Compound & System & Method & Remark & Mean d(F–cation) of interior F with 3 cation neighbours [Å] & Mean Bader partial charge of 3-fold cation-coordinated F in the film interior [e] \\
\hline
M-phase (P21/c) HfO2 (111) film with 3 layers of metal ions and vacuum on both sides & with 4 × (O replaced by 2 F) on each face per 49 Å² cell & r²SCAN+rVV10 & not checked against measurements & 2.25 & -0.79 \\